[transition-state theory on HSE06-D3(BJ)//r²SCAN+rVV10 with a CCSD(T) cluster correction] OH-terminated α-cristobalite SiO₂(101) with 4.9 OH nm⁻² as single silanols, reaction O-BF2* + H2O → O-BF(OH)* + HF (co-reactant's ligand exchange; following O-H* + BF3 → O-BF2* + HF; the grafted B is bonded to one O of the surface), cell area 1.63 nm² (remark: r2SCAN+rVV10 missed its lab check on barriers; the products lie above the transition state): log10 of the gas-surface reaction rate per available site (s⁻¹) at a reactant partial pressure of 1 Torr and 100 °C = 0.0, log10 of the gas-surface reaction rate per available site (s⁻¹) at a reactant partial pressure of 1 Torr and 200 °C = 0.1, log10 of the gas-surface reaction rate per available site (s⁻¹) at a reactant partial pressure of 1 Torr and 300 °C = 0.1, log10 of the gas-surface reaction rate per available site (s⁻¹) at a reactant partial pressure of 1 Torr and 400 °C = 0.2, base-10 logarithm of the forward reaction rate constant (s⁻¹) from the adsorbed complex at 100 °C = 1.7, base-10 logarithm of the forward reaction rate constant (s⁻¹) from the adsorbed complex at 200 °C = 4.0